{"formula": "PdGa5", "sg": "I4/mcm, #140", "xc": "r2SCAN", "bulk modulus [GPa]": 87}
{"formula": "Ba2SrBi2", "sg": "P-3m1", "xc": "HSE06", "calculated direct band gap [eV]": 0.54}
{"formula": "Be3As2 (beryllium arsenide)", "sg": "I-42d, #122", "xc": "a learned potential, on a structure that the potential relaxed and DFT didn't", "volume of the MLFF-optimized structure without DFT optimization [Å3/atom]": 14.56, "ΔE_f with both energy and relaxation from an ML potential instead of DFT [eV atom⁻¹]": -0.204, "energy relative to competing phases from a machine-learning potential, on a geometry optimized with the potential but not with DFT [meV per atom]": -45}
{"formula": "CaZn(CO3)2", "sg": "R-3, #148", "xc": "r2SCAN", "modulus of rigidity [GPa]": 42, "E-modulus [GPa]": 111}
{"formula": "Ba5CdGe3", "sg": "P63/mcm", "xc": "r2SCAN", "maximum local magnetic moment [Bohr magnetons]": 0.16, "μ_0M [T]": 0.03, "absolute value of the spin polarization at E_F [%]": 26, "energy change from FM to the most stable non-FM ordering [meV per magnetic atom]": 2}
{"formula": "CaTeO3 (calcium tellurite)", "sg": "P41, #76", "xc": "HSE06", "calculated direct band gap [eV]": 4.82}
{"formula": "Li5Yb2Bi2As", "sg": "I4mm, #107", "xc": "r2SCAN+rVV10", "ρ_calc [g cm⁻³]": 6.95, "crystal binding energy relative to isolated atoms [eV atom⁻¹]": 2.91, "density of states at the Fermi level [per eV per atom]": 0.084}
{"formula": "Y3C4S", "sg": "P4/mmm, #123", "xc": "r2SCAN", "mean atomic volume [Å3/atom]": 15}